First-principles data

Compound  Symmetry  Method  Remark  Total energy per atom referenced to the wurtzite (B4) structure [meV atom⁻¹]
rock-salt CdS  Fm-3m  LDA  doubtful: it includes the strain energy of another functional's geometry  67.88
B3 zinc monoxide  -  r²SCAN  doubtful: it includes the strain energy of another functional's geometry  9.69
GaN  P63/mmc  PBE+D3(BJ)  doubtful: it includes the strain energy of another functional's geometry  565.8